First-principles data

Calculations on Cu2ZnSnS4 [Ama2] with r²SCAN yield a density of states within about 0.4 eV of the Fermi level of 0.275 states/eV per atom. With PET-OMAD-S (machine-learned potential), we obtain for NaLuTe2 [P3m1] (P3m1 ordered phase, 25% dissimilar pairs) an energy of formation of -0.90 eV/atom. With MACE-MPA-0 (machine-learned potential), we obtain for CaMg2Hf9C3 [P-3m1] a shear modulus (Hill average) of 63.87 GPa, a Young's modulus (Hill average) of 164.9 GPa, an elastic constant C11 of 215.7 GPa, an elastic constant C12 of 88.49 GPa, an elastic constant C13 of 88.70 GPa and an elastic constant C33 of 218.1 GPa. With HSE, we obtain for Na2LuScTe4 [P2/m] a calculated band gap of 1.65 eV. Calculations on ReFe2Al [F-43m] (on the lattice of MnFe2Al) with r2SCAN+SOC yield a density of states within about 0.2 eV of the Fermi level of 0.912 states/eV per atom, a largest spin moment on one atom of 2.478 μB and a largest orbital moment on one atom, in size of 0.105 μB. Calculations on In3Au2P5 [P4/mmm] (lattice parameters set to In3Ga2P5 values) with WC+SOC yield a density of states within about 0.2 eV of the Fermi level of 0.463 states/eV per atom. Calculations on TiNb5Ir2 [P-4m2] with N12 yield an energy of formation of -0.48 eV/atom. With r²SCAN, we obtain for Pt4Fe4Ga [I4/mmm] a density of 14.29 g/cm³, a mean distance to the nearest neighbour of 2.549 Å, a lattice constant a of 7.907 Å, a lattice constant c of 3.990 Å and a mean distance from the Fe site to its 12 nearest neighbours of 2.683 Å. With BEEF-vdW, we obtain for ScTaS4 [P2/m] a volume of 23.1 Å³/atom. Calculations on EuHgGe [Imm2] with PBE+U yield a lattice constant a of 4.798 Å, a lattice constant b of 23.14 Å and a lattice constant c of 8.371 Å. Calculations on PbSnTeSe [Pmm2] with r²SCAN yield a calculated band gap of 0.18 eV. With HLE16, we obtain for NaBaOH [P4/nmm] a mean electron mass of 0.75 m_e.